Computed values

compound; space group; system; functional; remark; result
alpha-Al2O3; R-3c, no. 167; nitrogen at an interstitial site, direction-averaged, q = -3, n_def = 1e20 cm⁻³, carrier-phonon scattering not included; r²SCAN + T-matrix and Boltzmann transport; "this method missed its lab check on dopants that give free carriers; the defect's scattering is probably a little low"; κL (300 K, massless defect, IFC perturbation only) 28.5 W/(m·K)
bare monoclinic HfO2(-111); -; ordered monolayer of the sulfonic acid C10H5F17O3S (R-SO3H → RSO3* + H*, R = 1H,1H,2H,2H-perfluorodecyl, H* on a surface anion), 3.44 molecules per nm², 3 per cell; rev-vdW-DF2; "this kind of calculation missed its lab check; such changes were mostly too negative"; work function shift ΔΦ on coating (vacuum-level step, excluding band bending) 0.43 eV